DFT (r2SCAN) run on orthorhombic AlYC in #63 finished: lattice constant a = 3.405 Å, cell parameter along the b axis = 11.44 Å, lattice parameter c = 5.048 Å, mass density = 4.322 g/cm^3, mean nearest-neighbor separation = 2.193 Å, shortest interatomic distance = 2.060 Å
DFT (r2SCAN) run on tetragonal CuAsO4 in #82, Ag incorporated on the Cu sublattice (AgCu), on 1 of 4 sublattice sites finished: lattice constant a = 5.709 Å, lattice parameter c = 4.777 Å, average bond length at the dopant site (4 nearest neighbors) = 1.987 Å, relative variation of the volume per atom = 1.782 %
DFT (r2SCAN) run on orthorhombic MoSi2 in #62, Re incorporated on the Mo sublattice (ReMo), doped with 12.5% rhenium finished: lattice constant a = 6.066 Å, cell parameter along the b axis = 3.322 Å, lattice parameter c = 8.345 Å, average bond length at the dopant site (9 nearest neighbors) = 2.585 Å, relative variation of the volume per atom = -0.444 %
DFT (r2SCAN) run on Sr2MgPoO6 in C2/m, Bi substituting for Po, 1 in 4 finished: lattice constant a = 9.952 Å, cell parameter along the b axis = 5.707 Å, lattice parameter c = 5.791 Å, average bond length at the dopant site (6 nearest neighbors) = 2.081 Å, relative variation of the volume per atom = 0.398 %
DFT (r2SCAN) run on B2 AlIr in #221, Mo incorporated on the Ir sublattice (MoIr), doped with 25% molybdenum finished: lattice constant a = 3.021 Å, average bond length at the dopant site (8 nearest neighbors) = 2.616 Å, relative variation of the volume per atom = 2.841 %
DFT (PBEsol) run on monoclinic Cd2Mg2STe3 in #6, As incorporated on the S sublattice (AsS), on 1 of 4 sublattice sites finished: lattice constant a = 7.713 Å, cell parameter along the b axis = 4.443 Å, lattice parameter c = 7.736 Å, average bond length at the dopant site (4 nearest neighbors) = 2.596 Å, relative variation of the volume per atom = 0.484 %
DFT (r2SCAN) run on In2GaP2As in Pm finished: lattice constant a = 7.144 Å, cell parameter along the b axis = 4.113 Å, lattice parameter c = 10.09 Å
DFT (r2SCAN) run on orthorhombic Zn2HgSSe2 in #44, Br incorporated on the Se sublattice (BrSe) (next to 4 Zn), on 1 of 10 sublattice sites finished: lattice constant a = 4.032 Å, cell parameter along the b axis = 4.086 Å, lattice parameter c = 17.65 Å, average bond length at the dopant site (4 nearest neighbors) = 2.712 Å, relative variation of the volume per atom = 2.258 %
DFT (r2SCAN) run on orthorhombic Ga2Ba3Ge2 in #71 finished: lattice constant a = 4.334 Å, cell parameter along the b axis = 5.086 Å, lattice parameter c = 19.82 Å, mass density = 5.295 g/cm^3, mean nearest-neighbor separation = 2.948 Å, shortest interatomic distance = 2.472 Å
hybrid DFT (HSE06) run on orthorhombic Al4CO4 in #36, Ta incorporated on the Al sublattice (TaAl) (site 3 of 3), on 1 of 16 sublattice sites finished: lattice constant a = 5.821 Å, cell parameter along the b axis = 8.528 Å, lattice parameter c = 9.135 Å, average bond length at the dopant site (4 nearest neighbors) = 2.005 Å, relative variation of the volume per atom = 1.655 %
DFT (r2SCAN) run on trigonal LaCaNaF6 in #143, Y incorporated on the La sublattice (YLa), on 1 of 6 sublattice sites finished: lattice constant a = 6.041 Å, lattice parameter c = 3.722 Å, average bond length at the dopant site (9 nearest neighbors) = 2.336 Å, relative variation of the volume per atom = -1.446 %
DFT (r2SCAN) run on CuBS2 in I-42d, Pb substituting for Cu, 1 in 8 finished: lattice constant a = 5.155 Å, lattice parameter c = 8.883 Å, average bond length at the dopant site (4 nearest neighbors) = 2.639 Å, relative variation of the volume per atom = 4.937 %
DFT (PBEsol) run on TaPt2Si3, (010) film, about 9 Å thick (on the ordered crystal's own axes) finished: lattice constant a = 3.560 Å, cell parameter along the b axis = 5.476 Å, mean nearest-neighbor separation = 2.435 Å, height difference Δz between the highest and lowest atoms = 7.760 Å
DFT (r2SCAN) run on Bi2Pd in Fm-3m finished: lattice constant a = 6.807 Å
DFT (r2SCAN) run on tetragonal AlInP2 in #115, Pb incorporated on the In sublattice (PbIn), doped with 12.5% lead finished: lattice constant a = 4.025 Å, lattice parameter c = 5.733 Å, average bond length at the dopant site (4 nearest neighbors) = 2.695 Å, relative variation of the volume per atom = 1.323 %
DFT (r2SCAN) run on trigonal Sn2Al4Ca3 in #157 finished: lattice constant a = 7.372 Å, lattice parameter c = 4.545 Å